r2SCAN predicts that tetragonal LaFeZnAl2 [P4/mmm] has a ΔE_f of -0.3 eV atom⁻¹.

r2SCAN+rVV10 predicts that orthorhombic C6H8BrN [Pnma] has a ΔE_f of -0.1 eV atom⁻¹.

r2SCAN predicts that trigonal Ba2PtIn6 [P-3m1] has a ΔE_f of -0.6 eV atom⁻¹.

r2SCAN+rVV10 predicts that monoclinic Sr2CdO2I2 [P21/c] has a ΔE_f of -2.1 eV atom⁻¹.